orthorhombic UCuCsTeS2 in No. 63 / r2SCAN+rVV10 / E_f -1.30 eV/atom
monoclinic SnAgCaRbO4 in No. 11 / r2SCAN / magnetic moment per atom 0.00 Bohr magnetons per atom
tetragonal Th2KONF4 in No. 119 / r2SCAN+rVV10 / E_f -3.74 eV/atom
In19AlSb4As16 in P1 / HSE06 / magnetic moment per atom 0.00 Bohr magnetons per atom
monoclinic Mo2MgCaO8 in No. 12 / HSE06 / volume 14.9 A^3/atom
hexagonal Al2RhSi in No. 194 / r2SCAN / E_f -0.45 eV/atom
cubic ZnO2 in No. 205 / PBEsol / shear modulus 68 GPa / Young modulus 179 GPa
orthorhombic LaBO3 in No. 62 / HSE06 / computed minimum direct band gap 6.72 eV
Cu4Si4As4SeS3 in Cm, interstitial H / r2SCAN, against HSE06's band edges / defect donor level below the conduction band edge 0.82 eV / acceptor ionization energy ΔE_A from the valence band edge 0.39 eV / E_f(H_i⁺, E_F = E_VBM) 1.40 eV
monoclinic UO5Se (100) in No. 11 / r2SCAN+rVV10 / ionization potential 7.34 eV
BAs in P63mc / r2SCAN+rVV10 / bulk modulus K 144 GPa; vs lab value: BAs (cubic, F-43m): bulk modulus 148 GPa
tetragonal ReWSi4 in No. 123 / r2SCAN / volume 13.2 A^3/atom